Computed values

* ferroelectric LiTaO3 in R3c: PBEsol-1/2 offset of the smallest direct gap above the band gap calculated with PBEsol-1/2 0.02 eV